monoclinic CsRbCdBe<sub>2</sub>O<sub>4</sub> [Cm, #8] | r²SCAN | mean electron mass 0.41 electron masses
monoclinic K<sub>2</sub>Zn<sub>2</sub>STe<sub>2</sub> [C2/m, #12] | r²SCAN+D4 | mean electron mass 0.32 electron masses
tetragonal Ga<sub>2</sub>AlP<sub>2</sub>As [I-4m2, #119] | DFT-LDA (remark: doubtful) | mean electron mass 0.35 electron masses
rhombohedral Mg<sub>3</sub>AlGaSe<sub>6</sub> [R3m, #160] | GGA-PBEsol (remark: doubtful: the gap is so narrow that the bands may be inverted) | mean electron mass 0.15 electron masses
monoclinic Sr<sub>4</sub>O<sub>2</sub>I<sub>3</sub>Br [Cm, #8] | r²SCAN+D3(BJ) | mean electron mass 0.54 electron masses
trigonal Pb<sub>5</sub>SnS<sub>4</sub>Se<sub>2</sub> [P-3m1, #164] | r²SCAN (remark: doubtful) | mean electron mass 0.16 electron masses
trigonal KCdBiCl<sub>6</sub> [P312, #149] | GGA-PBEsol | mean electron mass 1.04 electron masses
monoclinic CaY<sub>2</sub>F<sub>8</sub> [C2/m, #12] | SCAN+rVV10 (remark: doubtful: it relaxed to a cell whose proportions differ from the given one's by over 8%) | mean electron mass 0.63 electron masses
monoclinic Sc<sub>5</sub>YN<sub>6</sub> [P2/m, #10] | r²SCAN (remark: doubtful) | mean electron mass 0.23 electron masses
monoclinic In<sub>3</sub>Al<sub>4</sub>SbAs<sub>6</sub> [Cm, #8] | HSE | mean electron mass 0.09 electron masses
tetragonal Ag<sub>2</sub>SeI<sub>4</sub> [I4/m, #87] | GGA-PBEsol | mean electron mass 0.48 electron masses
rhombohedral GaAl<sub>3</sub>BAs<sub>5</sub> [R3m, #160] | r²SCAN | mean electron mass 0.11 electron masses
orthorhombic GaTaO<sub>4</sub> (gallium tantalate) [Cmmm, #65] | MS2 | mean electron mass 0.62 electron masses
tetragonal Pb<sub>2</sub>HfSe<sub>4</sub> [I4/mmm, #139] | HSE (remark: doubtful) | mean electron mass 0.24 electron masses
orthorhombic Cu<sub>2</sub>GeSSe<sub>2</sub> [Cmc2<sub>1</sub>, #36] | r²SCAN | mean electron mass 0.07 electron masses
CaZrTi2O7 [C2] | GGA-PBEsol (remark: doubtful) | mean electron mass 2.53 electron masses